compound  space group  system  functional  remark  result
Ru2Al3  I4/mmm  free-standing 1.09 nm thick (110) film, 5 atomic layers, 300 K, current along [1-10]  DFT-r2SCAN  not checked against measurements  ballistic conductance per unit width G/W 6.88 G₀/nm; ballistic conductance normalised to cross-sectional area 0.490 ×10¹⁵ S/m²; specific ballistic conductance (G/A) divided by its bulk value 0.954; conductivity relative to bulk at the same constant relaxation time 0.671
NbP  I4_1md  freestanding (112) thin film (t = 1.09 nm), 10 atomic layers, unlike faces with the top one Nb-terminated, with 3.4 N atoms/nm² adsorbed in an ordered layer on the top face, 300 K, current along [11-1]  RPBE on rescaled r²SCAN geometries  not checked against measurements; functionals differ widely on its moments  G_ball/W (ΔEF = -0.2 eV) 1.54 G₀/nm; G_ball/W (ΔEF = -0.1 eV) 1.73 G₀/nm; G_ball/W (ΔEF = +0.1 eV) 2.80 G₀/nm; G_ball/W (ΔEF = +0.2 eV) 3.35 G₀/nm
PtAl2  Fm-3m  freestanding (110) thin film (t = 1.46 nm), 7 atomic layers, 300 K, current along [1-10]  RPBE on rescaled r²SCAN geometries  not checked against measurements  ballistic conductance per unit width G/W 12.5 G₀/nm; ballistic conductance normalised to cross-sectional area 0.654 ×10¹⁵ S/m²; specific ballistic conductance (G/A) divided by its bulk value 0.756; conductivity relative to bulk at the same constant relaxation time 0.579
Au  Fm-3m  freestanding (111) thin film (t = 5 nm), 21 atomic layers, 300 K, current along [10-1]  PBEsol on rescaled r²SCAN geometries  not checked against measurements  ballistic conductance per unit width G/W 58.0 G₀/nm; ballistic conductance normalised to cross-sectional area 0.908 ×10¹⁵ S/m²; specific ballistic conductance (G/A) divided by its bulk value 0.989; conductivity relative to bulk at the same constant relaxation time 0.942
TaC  Fm-3m  freestanding (100) thin film (t = 2.23 nm), 10 atomic layers, 300 K, current along [001]  RPBE on rescaled r²SCAN geometries  not checked against measurements  ballistic conductance per unit width G/W 25.8 G₀/nm; ballistic conductance normalised to cross-sectional area 0.888 ×10¹⁵ S/m²; specific ballistic conductance (G/A) divided by its bulk value 0.957; conductivity relative to bulk at the same constant relaxation time 0.857
OsAl  Pm-3m  freestanding (111) thin film (t = 3.03 nm), 35 atomic layers, both faces Al-terminated, 300 K, current along [10-1]  RPBE on rescaled r²SCAN geometries  not checked against measurements  ballistic conductance per unit width G/W 34.3 G₀/nm; ballistic conductance normalised to cross-sectional area 0.868 ×10¹⁵ S/m²; specific ballistic conductance (G/A) divided by its bulk value 0.651; conductivity relative to bulk at the same constant relaxation time 0.405
Rh  Fm-3m  free-standing 3.08 nm thick (111) film, 14 atomic layers, with 8 H atoms/nm² adsorbed in an ordered layer on the top face, 300 K, current along [10-1]  RPBE on rescaled r²SCAN geometries  not checked against measurements; functionals differ widely on its moments  ballistic conductance per unit width G/W 65.7 G₀/nm; ballistic conductance normalised to cross-sectional area 1.63 ×10¹⁵ S/m²; specific ballistic conductance (G/A) divided by its bulk value 0.723; conductivity relative to bulk at the same constant relaxation time 0.529; ballistic conductance normalised by that of the bare film for the same transport direction 0.915
PdSi  Pnma  free-standing 0.52 nm thick (010) film, 3 atomic layers, 300 K, current along [100]  PBEsol + non-self-consistent spin-orbit coupling on rescaled r²SCAN geometries  not checked against measurements  ballistic conductance per unit width G/W 2.40 G₀/nm; ballistic conductance normalised to cross-sectional area 0.362 ×10¹⁵ S/m²; specific ballistic conductance (G/A) divided by its bulk value 0.602; conductivity relative to bulk at the same constant relaxation time 0.279
Pd2Al3  P-3m1  freestanding (10-10) thin film (t = 3 nm), 25 atomic layers, both faces Al-terminated, 300 K, current along [1-210]  DFT-r2SCAN  not checked against measurements  G_ball/W (ΔEF = -0.2 eV) 19.3 G₀/nm; G_ball/W (ΔEF = -0.1 eV) 19.0 G₀/nm; G_ball/W (ΔEF = +0.1 eV) 18.1 G₀/nm; G_ball/W (ΔEF = +0.2 eV) 19.3 G₀/nm
RhSi  Pnma  freestanding (001) thin film (t = 1.91 nm), 24 atomic layers, both faces Si-terminated and cut 0.93 Å above the next Rh layer, 300 K, current along [010]  DFT-r2SCAN  not checked against measurements  G_ball/W (ΔEF = -0.2 eV) 8.18 G₀/nm; G_ball/W (ΔEF = -0.1 eV) 7.50 G₀/nm; G_ball/W (ΔEF = +0.1 eV) 12.3 G₀/nm; G_ball/W (ΔEF = +0.2 eV) 14.6 G₀/nm
TaN  Fm-3m  freestanding (111) thin film (t = 1.91 nm), 15 atomic layers, both faces Ta-terminated, 300 K, current along [10-1]  DFT-r2SCAN  not checked against measurements  G_ball/W (ΔEF = -0.2 eV) 21.1 G₀/nm; G_ball/W (ΔEF = -0.1 eV) 22.3 G₀/nm; G_ball/W (ΔEF = +0.1 eV) 24.3 G₀/nm; G_ball/W (ΔEF = +0.2 eV) 24.7 G₀/nm
CuAl2  I4/mcm  free-standing 1.12 nm thick (101) film, 18 atomic layers, both faces Al-terminated and cut 0.34 Å above the next Cu layer, with 4.3 O atoms/nm² adsorbed in an ordered layer on the top face, 300 K, current along [010]  DFT-r2SCAN  not checked against measurements  G_ball/W (ΔEF = -0.2 eV) 6.80 G₀/nm; G_ball/W (ΔEF = -0.1 eV) 7.11 G₀/nm; G_ball/W (ΔEF = +0.1 eV) 7.19 G₀/nm; G_ball/W (ΔEF = +0.2 eV) 6.83 G₀/nm
CoSi  P2_13  freestanding (111) thin film (t = 0.76 nm), 12 atomic layers, unlike faces with the top one Co-terminated and cut 0.71 Å above the next Si layer, with 3 O atoms/nm² adsorbed in an ordered layer on the top face, 300 K, current along [10-1]  PBEsol on rescaled r²SCAN geometries  not checked against measurements; functionals differ widely on its moments; another spin state competes  G_ball/W (ΔEF = -0.2 eV) 2.70 G₀/nm; G_ball/W (ΔEF = -0.1 eV) 3.13 G₀/nm; G_ball/W (ΔEF = +0.1 eV) 2.34 G₀/nm; G_ball/W (ΔEF = +0.2 eV) 2.42 G₀/nm
NiSi  Pnma  freestanding (010) thin film (t = 1.17 nm), 7 atomic layers, with 3.5 Cl atoms/nm² adsorbed in an ordered layer on the top face, 300 K, current along [001]  PBEsol on rescaled r²SCAN geometries  not checked against measurements  ballistic conductance per unit width G/W 6.13 G₀/nm; ballistic conductance normalised to cross-sectional area 0.407 ×10¹⁵ S/m²; specific ballistic conductance (G/A) divided by its bulk value 0.797; conductivity relative to bulk at the same constant relaxation time 0.473; ballistic conductance normalised by that of the bare film for the same transport direction 0.892
Re  P63/mmc  free-standing 0.42 nm thick (10-11) film, 4 atomic layers, both faces Re-terminated and cut 0.35 Å above the next layer, 300 K, current along [11-2-3]  PBEsol + non-self-consistent spin-orbit coupling on rescaled r²SCAN geometries  not checked against measurements; very sensitive to the Fermi level  ballistic conductance per unit width G/W 3.06 G₀/nm; ballistic conductance normalised to cross-sectional area 0.565 ×10¹⁵ S/m²; specific ballistic conductance (G/A) divided by its bulk value 0.572; conductivity relative to bulk at the same constant relaxation time 0.193
Al3Hf  I4/mmm  freestanding (101) thin film (t = 1.16 nm), D022 structure, 13 atomic layers, both faces Al-terminated and cut 0.90 Å above the next Al layer, 300 K, current along [1-1-1]  PBEsol on rescaled r²SCAN geometries  not checked against measurements; partly reconstructed from the ideal cut  G_ball/W (ΔEF = -0.2 eV) 6.85 G₀/nm; G_ball/W (ΔEF = -0.1 eV) 6.28 G₀/nm; G_ball/W (ΔEF = +0.1 eV) 4.30 G₀/nm; G_ball/W (ΔEF = +0.2 eV) 3.75 G₀/nm